Calculated properties

Calculations on Rh dissolved in hexagonal niobium nitride (space group P-6m2, No. 187) (rich limits from the elemental reference phases or the onset of spontaneous vacancy formation, neglecting secondary compound phases) with optB86b-vdW on r²SCAN geometries (remark: the same calculation in r2SCAN missed its lab check; this route is in doubt) yield an activation energy for N-vacancy-mediated diffusion at equilibrium under Nb-rich conditions, referenced to the most stable site of 6.72 eV and a Q (V_N mechanism, equilibrium, N-rich, from the most stable site) of 14.73 eV.
With a mean-field microkinetic model on r²SCAN+rVV10//rev-vdW-DF2 (worse than guessing on published processes), we obtain for thermal ALD of Ni2Al3 on Al-terminated Ni2Al3(10-11) from Ni(iPr-dad)2, then Al(CH3)2Cl, then H2 (doses: 10 Pa for 2 s then 100 Pa for 10 s then 100 Pa for 10 s, with 5 s purges, iPr-dad: 1,4-diisopropyl-1,4-diazabutadiene) (remark: this model missed its lab check; the precursor already loosens a ligand as it lands; the model has no sink for the precursor's carbon, so any that stays limits growth; saturation is unsure, as dense layers rebuild the surface; the cycles deposit an excess of the co-reactant's metal, with solid C favoured; the co-reactant alone keeps depositing its own metal) a net growth per cycle (GPC) of Al at 400 °C of 78 atoms/nm² and a net growth per cycle (GPC) of Ni at 400 °C of 0.00 atoms/nm².
Calculations on the etch step (*Ge)2(*SiH)Ge• + XeF2(g) → (*Ge)2(*SiH)GeF + XeF(g) (the dangling bond taking F from XeF2) on H-terminated Si0.5Ge0.5(100)-(2×1) with one H per dimer atom (1.22 nm² slab model) with HSE06-D3(BJ)//r²SCAN+rVV10 (remark: its k-points omit Γ, so the gap may be too wide; one random arrangement of the alloy) yield a calculated electronic band gap of the thin slab prior to the step, with surface states included of 1.24 eV, a highest occupied level of the slab relative to the vacuum level before reaction of -5.15 eV and a position of the slab's lowest empty level prior to reaction, with the vacuum level set to zero of -3.92 eV.
Calculations on the surface step H2* → 2 H* over Si-terminated TaSi2(10-12) carrying 9.2 Cl per nm² (lateral cell area: 1.53 nm²) with harmonic transition-state theory on optB88-vdW//rev-vdW-DF2 (remark: the same calculation in rev-vdW-DF2 missed its lab check on clean surfaces' barriers; the layer has a lower arrangement that the search missed; the surface itself rearranges; counts from the reactant's rearranged layer; the top may be too high, as its layer is in a higher form than the reactant's; may include a further rebuilding of the surface; the layer is metastable; getting through the layer probably has a higher barrier) yield a log10 of the reactive sticking coefficient at 300 °C, neglecting site blocking by the layer of -6.8.
Calculations on an O atom (bonded to 2 In and 2 Zn; 3.67 Å from the defect) at interstitial H (charge -1; as a hydroxyl; nearest metals Zn at 2.2 Å, In at 2.4 Å, Zn at 2.4 Å, Zn at 2.7 Å and Zn at 3.0 Å) in amorphous In-Ga-Zn oxide (In:Ga:Zn = 1:1:2) with r2SCAN meta-GGA (remark: such values missed their lab check; a learned potential made the glass; it may ionize in a larger cell; metals trap two of the electrons, and in HSE06 such forms are almost never as stable as charge +1; the sign means little, as η is near 1) yield a C_Q(¹⁷O) of 2.69 MHz and an EFG asymmetry parameter η of 1.
With DFT (PBEsol), we obtain for the band of the Si-Si stretch of SiH bonded to two Cl and Si (mixed with the symmetric Si-Cl stretch of Cl bonded to Si; motion of the slab's own bonds; one mode per cell) at the reacting site after the step SiH2Cl2(g) → SiHCl2* + H* (at two neighbouring top atoms (bare Si and bare Si)) on Si(111) surface with all other sites capped by H (A_cell = 1.2 nm²) (remark: the product may have lower forms; less sure, as it couples to atoms that were held) a harmonic vibrational frequency of 419 cm^-1.
Calculations on a surface Al atom (bonded to 9 Al, and to W of the adsorbate; 0.1 Å above the adsorbate-free surface's top heavy atom; one of 3 alike) beside the adsorbed product of the step W(CO)6 → W(CO)5* + CO* on bare Al(111) slab (surface coverage 0.91 nm⁻²) with r²SCAN+rVV10 (remark: the product may have lower forms) yield a shortest Al–Al bond of 2.82 Å, a longest Al–Al bond of 2.94 Å and an interatomic distance of the Al-W bond (substrate to adsorbate) of 3.03 Å.
With a mean-field microkinetic model on rev-vdW-DF2 (worse than guessing on published processes), we obtain for thermal TiSi ALD (Ti(C6H6)2 → SiH3N(CH3)2) on the Si-terminated (210) face of TiSi (axis convention b < c < a) (doses: 10 Pa for 2 s then 100 Pa for 10 s, with 5 s purges) (remark: this model missed its lab check; the model has no sink for the precursor's carbon, so any that stays limits growth; no growth of TiSi, with solid C favoured; that may be false, as this functional puts deposition too far uphill) a net growth per cycle (GPC) of Si at 200 °C of 0.00 atoms/nm², a net growth per cycle (GPC) of Ti at 200 °C of 0.00 atoms/nm², a net growth per cycle (GPC) of Si at 300 °C of 0.00 atoms/nm² and a net growth per cycle (GPC) of Ti at 300 °C of 0.00 atoms/nm².